Simulation summary

With HSE, we obtain for interstitial oxygen near the interface between amorphous SiO2 and amorphous InGaZnO4 in model 2 (site in a-InGaZnO4 at 5.2 Å from interface no. 2, bound to 1 O in the +2 state and to 1 Si plus 2 Zn in the -2 state) (remark: one site in one model; the defect moves or rebonds away from this site) a total spin moment in charge state 0 of 0.00 Bohr magnetons, a d(O–Ga), shortest bond of the O atom, q = 0 of 1.904 Å and an IAO-based partial atomic charge on O at total charge 0 of -0.99 e. With ωB97M-V/C-PCM//B3LYP-D4, we obtain for the aqueous cleavage of the Zr-O bond of Zr(OH)3-OZr(OH)3 (a cluster model of ZrO2) by HF2⁻ (2 further explicit waters, etchant at 1 mol/L, a path on which the metal first binds the new group) (remark: this method missed its lab check; the metal has fewer neighbors than in many solids, so may react far more easily than its film; the metal may hold too few waters; ωB97M-V's barriers on metals are below measured ones; forms with a further bridge, which can be much lower, were left out) a Δ‡G at 25 °C (greatest increase from the reactants or any preceding local minimum) of 66.4 kJ mol⁻¹ and a log10 of the reaction rate per bond in 1/s from the Eyring equation at 25 °C with 1 M etchant of 1.2.